First-principles data

Q: What does LDA on r2SCAN+rVV10 geometries give for an m-ZrO$_{2}$ (-111) slab in vacuum (P21/c, 6 cation layers) (each face with 2 H$_{2}$O taken up, 2 Y-for-Zr substitution plus 1 O vacancy per 44 Å² cell, dopants at the surface) (remark: the same calculation in r2SCAN+rVV10 missed its lab check)?
A: The segregation energy relative to the middle of the film (negative = favorable) is -0.829 eV per Y.